r²SCAN+D3(BJ)-ATM run on (112̄0)-oriented In₃GaP₂Sb₂ surface (space group R3m), t_film = 6.5 Å finished: computed E_gap = 0.65 eV
optB88-vdW run on YScPt2 (space group Fm-3m), (110) surface, 4.8 Å film finished: computed E_gap = 0.00 eV
HSE06 run on Sc5CN4 (space group I4/m), (110) surface, 10.1 Å film finished: computed E_gap = 0.00 eV
HSE06 run on (110)-oriented NbFe₂In surface (space group Fm3̄m), t_film = 4.3 Å finished: computed E_gap = 0.00 eV